Calculated properties

crystal & symmetry & functional & computed band gap E$_{g}$ [eV] \\
\hline
monoclinic FO$_{3}$RbU & P2$_{1}$/m & hybrid DFT (HSE06) & 3.88 \\
orthorhombic As$_{2}$K$_{2}$LiLu & Ibam & r2SCAN+rVV10 & 1.65 \\
monoclinic B$_{2}$Se$_{6}$Sr$_{3}$ & C2/c & hybrid DFT (HSE06) & 2.70 \\
monoclinic Mn$_{2}$S$_{4}$Tl$_{2}$Zr & C2/m & hybrid DFT (HSE06) & 0.00 \\